First-principles data

* CH₃CHI* on Ru(0001) bearing 1.9 pre-adsorbed 1,3-cyclohexadiene (chd) molecules per nm², 1.59 nm² cell, chd: 1,3-cyclohexadiene: r2SCAN+rVV10//rev-vdW-DF2 (remark: the same calculation in rev-vdW-DF2 missed its lab check on clean surfaces; an adsorbed state may be short-lived; the clean surface's cell may differ in width) weakening of adsorption relative to the clean surface (positive if weaker) 0.38 eV